Rh(211) with adsorbed cyclo-CH2CHCHCHCHCH by rev-vdW-DF2 (remark: this method missed its lab check) → E_f (vs. CH4(g), H2(g)) 3.85 eV
MoH((CH3)3CN)2Cl adsorbed on Mo(110) by r2SCAN+rVV10//rev-vdW-DF2 (remark: the same calculation in rev-vdW-DF2 missed its lab check; a ligand is bound by another atom than usual) → reaction energy of formation from solid molybdenum and the gases CH4, NH3, HCl and H2 0.97 eV
CCHC(C)CH(C)O* on Ru(10-11) by RPBE//rev-vdW-DF2 (remark: the same calculation in rev-vdW-DF2 missed its lab check) → E_form (ref. CH4(g), H2O(g), H2(g)) 8.71 eV
Ta(CH3OH)(CH3O)N adsorbed on N-terminated ε-TaN(10-11) by r2SCAN+rVV10//rev-vdW-DF2 (remark: the same calculation in rev-vdW-DF2 missed its lab check) → reaction energy of formation from solid tantalum and the gases CH4, H2O, NH3 and H2 -1.98 eV
O interstitial in amorphous InGaZnO4, local structure when q = 0: peroxide unit, one O bound to Ga/In at 1.91/2.13 Å, the other to In/In at 2.19/2.33 Å, EC − EF = 0, energy referred to ½O2 by HISS (remark: a learned potential made the glass; not checked against measurements, and a related check on crystals missed; one site in one model) → ΔEf (charge 0) 0.77 eV
HfCl2 on the mixed hafnium/nitrogen-terminated HfN (100) surface by optB88-vdW//rev-vdW-DF2 (remark: the same calculation in rev-vdW-DF2 missed its lab check) → formation energy w.r.t. Hf(s) + HCl(g) + H2(g) -4.52 eV
cyclo[CH2CHCHCHCHCH] adsorbed on Ir(111) by optB88-vdW//rev-vdW-DF2 (remark: the same calculation in rev-vdW-DF2 missed its lab check) → E_f (vs. CH4(g), H2(g)) 4.18 eV
oxygen interstitial (O_i) in a-In-Ga-Zn-O with In:Ga:Zn = 1:3:6, at a site where it rests at charge 0 as a peroxide ion, with O bonded to Ga at 1.92 Å, Zn at 2.02 Å, and O bonded to Zn at 2.05 Å, Zn at 2.06 Å, In at 2.65 Å, Fermi level at the conduction band minimum, against ½O2 by HSE06 (relaxed in HSE06) (remark: a learned potential made the glass; not checked against measurements, and a related check on crystals missed; one site in one model) → ΔEf (charge 0) 1.16 eV, ΔEf (charge -1) 0.28 eV, ΔEf (charge -2) -1.16 eV
F on O's site in amorphous In-Ga oxide (In:Ga = 2:1), at an O site originally bonded to Ga at 1.92 Å, Ga at 1.94 Å, In at 2.06 Å, Fermi level at the conduction band minimum, against ½F2 and ½O2 by HSE06 (relaxed in HSE06) (remark: a learned potential made the glass; not checked against measurements; one site in one model; includes a lasting rearrangement of the glass; the glass itself moved as HSE06 relaxed it) → ΔEf (charge +1) -1.63 eV
SiH surface species on a NiSi2(111) slab with silicon termination by r2SCAN+rVV10//rev-vdW-DF2 (remark: the same calculation in rev-vdW-DF2 missed its lab check) → E_f (vs. SiH4(g), H2(g)) -0.10 eV
surface-bound MoNBr2 on (001)-oriented, Mo/N-terminated beta-phase Mo2N by r2SCAN+rVV10//rev-vdW-DF2 (remark: the same calculation in rev-vdW-DF2 missed its lab check; some starts fell apart, so it may be short-lived) → formation energy w.r.t. Mo(s) + HBr(g) + NH3(g) + H2(g) -3.43 eV
V_N near the Si3N4/Si(111) interface, 5.1 Å into a-Si3N4 from interface 2, 3 Si neighbors, EF = E_VBM(Si), N2 molecule reference by HSE06 hybrid DFT (remark: one site in one model; not converged with the cell's size; not checked against measurements) → ΔEf, charge state +1 1.49 eV, ΔEf, charge state 0 3.33 eV, ΔEf, charge state -1 3.89 eV
CoHCl adsorbed on Co(0001) by RPBE//rev-vdW-DF2 (remark: the same calculation in rev-vdW-DF2 missed its lab check) → formation energy using bulk cobalt and the gas-phase HCl molecule as references -0.33 eV
interstitial H near the interface of Si3N4 on the polar faces of GaN, 0.0 Å into the amorphous Si3N4 from interface 2, the N face, (000-1), of GaN against Si3N4, bonded to 1 N at charge +1, bonded to 1 N at charge -1, Fermi level at the VBM of GaN, against H2 molecules by r2SCAN meta-GGA (remark: one site in one model; the H stays a proton, with its electrons on the stack's own atoms; not checked against measurements) → ΔEf, charge state 0 0.76 eV, ΔEf, charge state -1 0.98 eV
SiC on the mixed aluminum/nickel-terminated NiAl (110) surface by rev-vdW-DF2 (remark: this method missed its lab check) → E_form (ref. CH4(g), SiH4(g), H2(g)) 2.09 eV
CH adsorbed on Al/Sc-terminated Al3Sc(111) precovered with 14.6 N per nm², 1.16 nm² cell by rev-vdW-DF2 (remark: this method missed its lab check on clean surfaces; the surface itself rearranges; the layer rearranges into a lower form than its reference; the layer has a lower arrangement that the search missed; may include a further rebuilding of the surface) → E_f (vs. CH4(g), H2(g)) 0.77 eV, change in E_ads with respect to the pristine surface (positive = less strongly bound) -0.53 eV
O-site F dopant in amorphous InGaZnO (In/Ga/Zn = 2/1/3), O position with first-shell Zn at 1.98, 2.08 Å and In at 2.17, 2.22 Å in the undefected host, EF at the CB minimum, (1/2)F2 and (1/2)O2 as energy references by HSE06 (relaxed in HSE06) (remark: a learned potential made the glass; not checked against measurements; one site in one model) → ΔEf (charge +1) -1.11 eV, ΔEf (charge -1) 1.15 eV
atomic H adsorbed on Si-terminated MnP-type RhSi(011) (axes b < a < c) by RPBE//rev-vdW-DF2 (remark: the same calculation in rev-vdW-DF2 missed its lab check) → ΔEf (vs. H2(g)) -0.22 eV
IrI2* on Si-terminated IrSi(011) (setting with b < a < c) by optB88-vdW//rev-vdW-DF2 (remark: the same calculation in rev-vdW-DF2 missed its lab check) → formation energy w.r.t. Ir(s) + HI(g) + H2(g) -2.45 eV
C vacancy near the SiO2/4H-SiC(0001) and (000-1) interfaces, 1.3 Å into the 4H-SiC from interface 1, the Si face, (0001), of 4H-SiC against SiO2, at a site bonded to 4 Si, Fermi level at the VBM of 4H-SiC, against graphite by HSE06 hybrid DFT (remark: one site in one model; not checked against measurements) → ΔEf, charge state -1 7.45 eV, ΔEf, charge state -2 10.16 eV
CHCCH* on Cu(111) by rev-vdW-DF2 (remark: this method missed its lab check) → E_f (vs. CH4(g), H2(g)) 5.22 eV
c-CH(SiI)CHCHCHCH adsorbed on the Si-terminated h-MoSi2(10-11) surface by RPBE//rev-vdW-DF2 (remark: the same calculation in rev-vdW-DF2 missed its lab check) → formation energy w.r.t. HI(g) + SiH4(g) + CH4(g) + H2(g) 5.30 eV
SiC on Si-terminated C54-TiSi2(111) by rev-vdW-DF2 (remark: this method missed its lab check) → E_form (ref. CH4(g), SiH4(g), H2(g)) 0.97 eV
amorphous indium zinc oxide (In:Zn = 1:2 in atomic ratio) with interstitial oxygen, at a site where it rests at charge 0 as a peroxide ion, with O bonded to Zn at 2.04 Å, Zn at 2.05 Å, Zn at 2.11 Å, and O bonded to Zn at 2.01 Å, Zn at 2.02 Å, Fermi level at the conduction band minimum, against ½O2 by HISS (remark: a learned potential made the glass; not checked against measurements, and a related check on crystals missed; one site in one model) → ΔEf (charge 0) 0.08 eV, ΔEf (charge -2) -1.03 eV